Simulation summary

- α-cristobalite SiO2(101) surface with 4.9 single silanol groups per nm², band of the rock of CH3 bonded to N (the 2nd highest in wavenumber of 3 such; 3 modes per cell) at the reacting site after the step O-H* + HfCp(NMe2)3 → O-Hf(NMe2)3* + CpH, 1.6 nm² per periodic cell: r²SCAN+rVV10 (remark: not checked against measurements; the product may have lower forms) out-of-plane IR intensity per cell 4.4 km/mol